DFT results

C6H11ClNO2Rh (space group P-1) / r2SCAN+rVV10 / modulus of elasticity in shear 3.5 GPa / Young's modulus of elasticity 9.4 GPa / ν 0.35 / density ρ 1.94 g/cm3 / hydrostatic bulk modulus 10.0 GPa / Ranganathan–Ostoja-Starzewski anisotropy index 8.3
CuLa8Si2 (space group C2/m) / r2SCAN meta-GGA / modulus of elasticity in shear 17.1 GPa / Young's modulus of elasticity 44.4 GPa / ν 0.30 / density ρ 6.20 g/cm3 / hydrostatic bulk modulus 34.7 GPa / Ranganathan–Ostoja-Starzewski anisotropy index 1.1